Calculated properties

Calculations on Sr2GaP2O8F2 [P21/c, #14] with PBEsol (remark: without LO-TO splitting) yield a top zone-centre optical mode of 1045 1/cm.
Calculations on Co4CuAl5 [P4/mmm, #123] with PET-OMat-S (machine-learned potential) (remark: without LO-TO splitting) yield a top zone-centre optical mode of 389 1/cm.
With r2SCAN+D3(BJ), we obtain for C34H20F4O2 [P-1, #2] (at 3 GPa) (remark: without LO-TO splitting) a top zone-centre optical mode of 3262 1/cm.
With PET-OMAD-S+D3(BJ) (machine-learned potential), we obtain for β-BeO (+0.5% biaxial strain in the (001) plane) (remark: without LO-TO splitting) a top zone-centre optical mode of 974 1/cm. Measurements on unstrained BeO (bromellite, P63mc) find a highest zone-centre phonon of 1097 cm⁻¹ (Raman).
Calculations on CoNiP [P4/nmm, #129] with MACE-MPA-0 (machine-learned potential) (remark: without LO-TO splitting) yield a top zone-centre optical mode of 483 1/cm.
Calculations on Ba3P2O2Te6 [P-3m1, #164] with MACE-MPA-0 (machine-learned potential) (remark: without LO-TO splitting) yield a top zone-centre optical mode of 992 1/cm.
With MACE-MPA-0 (machine-learned potential), we obtain for Ca2Nb2O7 [C2/m] (remark: without LO-TO splitting) a top zone-centre optical mode of 769 1/cm.
With EAM (force field), we obtain for Ti5Mo4Ni [P4/mmm, #123] (remark: without LO-TO splitting) a top zone-centre optical mode of 260 1/cm.